Simulation summary

## ZrO<sub>2</sub> glass, one Ar atom
PBE0-D3(BJ) on r2SCAN+rVV10 geometries results
remark: not checked against measurements; a learned potential made the glass
E(host + gas) − E(host) − E(free gas) at the most stable site (median of 5 cells): 1.25 eV

## TiN (100), bare, reaction C2H3O2* + H2O → AcOH + OH* at a full inhibitor layer of acetic acid (bound by AcOH → C2H3O2* + ½ H2; 5.6 per nm²), lateral cell area 1.78 nm², under 10 Pa of gas
transition-state theory on r2SCAN+rVV10 results
remark: this method missed its lab check on layers' densities and losses; a higher saddle may lie on the way; the saddle may be that of another motion; the top comes before the co-reactant splits
Arrhenius parameter E<sub>a</sub> for the rate constant from the adsorbed state at 250 °C: 1.35 eV
log₁₀ of the Arrhenius prefactor for the surface reaction starting from the adsorbed state, in s⁻¹, at 250 °C: 12.7
decadic logarithm of the rate coefficient in s⁻¹ for reaction out of the adsorbed state at 250 °C: -0.3
log10 of the reverse rate constant in s⁻¹ at 250 °C: 11.5
log10 of the reaction probability per impingement at T = 250 °C: -12.7

## 4H-silicon carbide (space group No. 186), O substituting for C complexed with a vacancy on the Si sublattice (OC–VSi), on a hexagonal C lattice site and a quasi-cubic Si lattice site, total spin moment 1 μB in the -1 charge state and 0 μB in the -2 charge state
hybrid DFT (HSE06) results
ε(−/2−) − E<sub>v</sub>: 2.32 eV
E<sub>c</sub> − ε(−/2−): 0.82 eV

## W(110) (clean surface), surface W atom (bonded to 10 W, and to Si and Cl of the adsorbate; 0.1 Å above the adsorbate-free surface's top heavy atom) beside reacted Si(nPr)Cl3 (split into C3H7Si (on W) and 3 × Cl (on W)), adsorbed at an areal density of 0.88/nm²
PBEsol ΔSCF on r2SCAN+rVV10 geometries results
remark: its lab check passed, but had no case like this; other products may be lower
binding energy of the W 4f7/2 photoemission line (zero at the Fermi level, calibrated using one measured line): 31.24 eV
W 4f7/2 core-level shift with respect to the substrate line: -0.15 eV

## a-SiO<sub>2</sub> with OH coverage of 4.1 nm⁻², Si atom (in ClHSi; bonded to H and Cl, and to 2 O of the surface) of the adsorbed product of the step O-H* + O-SiHCl2* → (O)2SiHCl* + HCl (earlier: SiHCl3 binds at O-H and loses Cl as HCl), adsorbed at an areal density of 0.69/nm²
r2SCAN ΔSCF on r2SCAN+rVV10 geometries results
remark: its lab check passed, but had no case like this; one small patch, and a learned potential made the glass; the surface is metastable, as it has a lower form; the product may have lower forms
Si 2p3/2 binding energy (referenced to the vacuum level of the adsorbate-free surface, calibrated to one measured line): 108.73 eV
Si 2p3/2 core-level shift with respect to the substrate line: -0.13 eV
initial-state term of ΔE<sub>B</sub>(Si 2p3/2) relative to the substrate line: -0.12 eV
final-state contribution to the Si 2p3/2 core-level shift relative to the substrate peak: -0.01 eV

## reaction ZnCl(OAc)(g) + e⁻ → Zn(OAc)⁺(g) + Cl(g) + 2e⁻
B2GP-PLYP-D3(BJ)//ωB97X-D3(BJ) results
remark: not checked against measurements
thermochemical threshold at 0 K: 12.34 eV

## the first transition state in the aqueous oxidation of the In-Sb bond of In(OH)2(H2O)-SbH2 (a cluster model of InSb) by H2O2, 3 further explicit waters, etchant at 1 mol/L, multistep oxidation; at this point: In-O forms and 2 H transfers
B3LYP-D4/C-PCM results
interatomic distance r(In-Sb) for the bond to the departing group: 2.775 Å
magnitude of the imaginary wavenumber: 896 1/cm
interatomic distance r(In-O) for the developing bond: 2.434 Å
entering group–reaction centre–leaving group angle: 98 deg

## HfN (hafnium mononitride) (space group No. 225), coherent twin on (111) whose composition plane is a cation layer
DFT (r2SCAN) results
remark: rough
excess volume per unit fault area, ΔV/A: 0.09 Å

## aqueous cleavage of the Si-F bond of Si(OSiH3)2(OH)-F (a cluster model of fluorinated SiO2) by water, associative pathway in pure water, 3 extra explicit H2O
LC-ωPBE-D3(BJ)/SMD//B3LYP-D4 results
remark: this method missed its lab check
Gibbs free energy of the product complex relative to the separated reactants at 25 °C: 25.5 kJ mol⁻¹

## gas-phase dissociative electron attachment e⁻ + ZrEtCl → ZrCl⁻ + C2H5
PBE0-D3(BJ)//ωB97X-D3(BJ) results
remark: not checked against measurements; a ground state's spin is unsure
thermochemical threshold at 0 K: 1.95 eV

## H_i in a-In-Ga-Zn-O (In:Ga:Zn = 3:1:1), simulation cell of 168 atoms, sample ID 1, Fermi level at the conduction band bottom, energies vs. ½H<sub>2</sub>
HISS results
remark: a learned potential made the glass; the activation energy is too high, to judge by measurements; the highest saddle's energy is only estimated
sum of the lowest formation energy and the long-range migration barrier, charge +1: 0.34 eV

## amorphous InGaZnO<sub>4</sub> cooled from the melt at 270 K/ps, O atom (bonded to 1 In, 1 Ga and 1 Zn; 3.46 Å from the defect) at interstitial H (charge -1; as a hydroxyl; nearest metals Zn at 2.5 Å, Ga at 2.6 Å, Zn at 2.6 Å, Ga at 2.8 Å and In at 2.8 Å)
LAK on r2SCAN geometries results
remark: such values missed their lab check; a learned potential made the glass; it may ionize in a larger cell; metals trap two of the electrons, and in HSE06 such forms are almost never as stable as charge +1
¹⁷O quadrupole coupling constant (C_Q): 4.83 MHz

## amorphous In-Ga-Zn oxide (In:Ga:Zn = 5:1:6), O atom (bonded to 2 In and 2 Zn; 3.09 Å from the defect) at an O vacancy (charge 0; the missing O was bonded to 2 In and 2 Zn; nearest metals In at 1.4 Å, Zn at 2.2 Å, Zn at 2.6 Å, Zn at 2.6 Å and In at 2.7 Å)
LAK on r2SCAN geometries results
remark: such values missed their lab check; a learned potential made the glass
¹⁷O quadrupole coupling constant (C_Q): 2.65 MHz

## Hf (hafnium) (space group No. 194), substitutional Ru atom (RuHf)
DFT (r2SCAN) results
local magnetic moment on Ru: 0.0 μ_B
defect relaxation volume: -8.0 Å3
d<sub>min</sub>(Ru-Hf): 2.62 Å

## cyclo[CCH<sub>2</sub>CH<sub>2</sub>CHCHCHCH<sub>2</sub>CH]* on Al/Ir-terminated IrAl(110)
optB88-vdW//rev-vdW-DF2 results
remark: the same calculation in rev-vdW-DF2 missed its lab check
formation energy with CH<sub>4</sub>(g) and H<sub>2</sub>(g) as reference states: 7.53 eV

## RhAl (rhodium aluminide) (space group No. 221)
DFT (r2SCAN) results
clamped-ion bulk modulus under uniform strain: 214 GPa